Simulation summary

[r2SCAN with a full core hole] amorphous multicomponent oxide with In, Ga and Zn cations in a mole ratio of 1:1:4, random O atom, no defects (remark: such values missed their lab check; a learned potential made the glass): centroid of the O K-edge absorption (over 528 to 548 eV, with 1 eV broadening, calibrated to ZnO's measured peak, mean over 48 sites) = 538.57 eV, centroid of the O K-edge absorption (over 528 to 548 eV, with 1 eV broadening, calibrated to ZnO's measured peak, lowest of 48 sites) = 537.55 eV, centroid of the O K-edge absorption (over 528 to 548 eV, with 1 eV broadening, calibrated to ZnO's measured peak, highest of 48 sites) = 539.01 eV, scatter (1σ) of the centroid of the O K-edge absorption (over 48 sites) = 0.27 eV, centroid of the O K-edge absorption (over 528 to 548 eV, with 1 eV broadening, calibrated to ZnO's measured peak, mean over the 3 sites where it's bonded to 2 Ga and 1 Zn) = 538.51 eV
[r2SCAN+rVV10] HfS2:Re (space group P-3m1) with Re substituting 11.1% of Hf, [Re_Hf] = 1.7×10²¹ cm⁻³, bulk layered, fixed cell of the undoped crystal (r2SCAN+rVV10), periodic neutral dopants, -3m site (remark: not checked against measurements): mean nearest-neighbor distance of Re = 2.464 Å, displacement of Re from the lattice site = 0.00 Å, magnetic moment per dopant = 3 μB, mean nearest-neighbor distance of the replaced atom in the undoped host = 2.539 Å
[LAK on r2SCAN geometries] amorphous InGaZnO4, Ga atom (bonded to 5 O; 3.04 Å from the defect) at an O vacancy with one H 2.6 Å away (charge -1; as H on metal; the missing O was bonded to 1 In, 1 Ga and 1 Zn; the metals nearest to the vacant site are In at 1.5 Å, Ga at 1.6 Å, Ga at 2.6 Å, Ga at 3.5 Å and Ga at 3.6 Å) (remark: such values missed their lab check; a learned potential made the glass; the structure isn't a minimum in HSE06; metals trap two of the electrons, and in HSE06 such forms are almost never as stable as charge +1): quadrupole coupling C_Q of ⁷¹Ga = 9.7 MHz
[rev-vdW-DF2] bare Si(100), with buckled dimers (p(2×2)), band of the antisymmetric deformation of CH3 bonded to C (mixed with the antisymmetric deformation of CH3 bonded to N; scissor of CH2 bonded to C and N; 8 modes per cell) at the reacting site after the step Hf(NEtMe)4 → Hf(NEtMe)3* + NEtMe*, 1.2 nm² cell (remark: not checked against measurements; the product may have lower forms): infrared intensity (per cell, field normal to the surface) = 1.3 km/mol